First-principles data

We ran DFT (PBEsol) on LaNbO4 (I41/a) (+1.5% (001) biaxial strain) and found that its a-axis lattice constant is 5.453 Å, its c lattice constant is 11.36 Å, its ρ is 5.815 g cm⁻³, its average nearest-neighbor distance is 1.974 Å, its min. La–1NN distance is 2.483 Å and its maximum distance from La to its first-shell neighbors is 2.524 Å. Measurements on unstrained LaNbO4 (monoclinic, C2/c) find a density of 5.906 g/cm³ (powder, X-ray density, XRD unit cell). We ran PBEsol+D3 on SnSi3C2Ge2 (P3m1) and found that its atomic volume is 16.7 Å³ per atom.